Computed values

Task: estimate the HSE06 result for a neutral Sn-on-Zn antisite in TiNbZnSn (Pmmm) (32-atom cell).
Answer: density of states within about 0.4 eV of the Fermi level 0.356 states/eV per atom

Task: estimate the HSE06 result for BaMg$_6$Zn$_4$ (P$\bar{6}$m2).
Answer: density of states within about 0.4 eV of the Fermi level 0.345 states/eV per atom

Task: estimate the HSE06 result for neutral V$_{In}$ (site 3 of 4) in In$_7$As$_5$Sb$_2$ (Immm) (28-atom simulation cell).
Answer: density of states within about 0.4 eV of the Fermi level 0.508 states/eV per atom

Task: estimate the LDA result for Au$_3$SnBi$_3$ (R$\bar{3}$).
Answer: density of states within about 0.4 eV of the Fermi level 0.466 states/eV per atom

Q: What does r²SCAN+SOC give for Sr$_2$Pt$_4$Ga$_3$As (C222)?
A: The density of states within about 0.4 eV of the Fermi level is 0.363 states/eV per atom.

Task: estimate the r2SCAN result for a neutral Ta-on-Zn antisite in TaPd9Zn2 (P4/mmm) (48-atom cell).
Answer: density of states within about 0.4 eV of the Fermi level 0.570 states/eV per atom

Q: What does PBEsol give for neutral V$_{Sr}$ in SrAu$_2$AgZn$_2$ (P$\bar{3}$m1) (36-atom simulation cell) (remark: doubtful)?
A: The density of states within about 0.4 eV of the Fermi level is 0.369 states/eV per atom.

Task: estimate the LDA result for neutral V$_{Ga}$ (site 4 of 6) in Ga$_3$AlN$_3$P (P3m1) (48-atom simulation cell).
Answer: density of states within about 0.4 eV of the Fermi level 0.169 states/eV per atom